DFT results

compound & space group & functional & mean Bader basin volume (Ti) [Å³] & mean Bader basin volume (Cr) [Å³] & mean Bader basin volume (B) [Å³] \\
\hline
CrTi$_2$B$_6$ & P6/mmm, No. 191 & DFT-r2SCAN & 8.2 & 8.8 & 8.2 \\